First-principles data

crystal & symmetry & case & functional & remark & net magnetic moment μ [Bohr magnetons per atom] \\
\hline
LiNi$_2$Ge & No. 225 & using the LiNi$_2$Sn cell parameters & GGA-PBEsol & - & 0.00 \\
VSe & No. 194 & - & GGA-PBE & not the ground state & 1.14 \\
Ti$_2$CuGa & No. 139 & using the Ti$_2$CuAl cell parameters & GGA-PBEsol & - & 0.00 \\
Ni3O & P6322 & - & GGA-PBEsol & - & 0.23 \\
TaWTi$_2$ & No. 216 & - & GGA-PBEsol & doubtful & 0.06 \\
Ru3Mo & P4/mmm & on the lattice of W3Mo & GGA-PBE & - & 0.24 \\
NiAl & No. 123 & using the NiZn cell parameters & r²SCAN & - & 0.00 \\
Mg$_2$FeCl$_6$ & No. 225 & - & GGA-PBEsol & - & 0.04 \\